Formula, Symmetry, System, Theory, Calculated band gap [eV]
TiGe3C4, "P3m1, no. 156", fixed TiSi3C4 cell, DFT-HSE06, 1.4